amorphous SiO₂ with 4.1 OH/nm², (1-ethyl-1,4-cyclohexadiene)(ethylbenzene)ruthenium adsorbed, 1.45 nm² cell; optB88-vdW//r2SCAN+rVV10 (remark: not checked against measurements; one patch of a glass that a learned potential made; the reference surface relaxed to a lower form; the slab has a lower form); molecular adsorption energy (negative if bound): -1.55 eV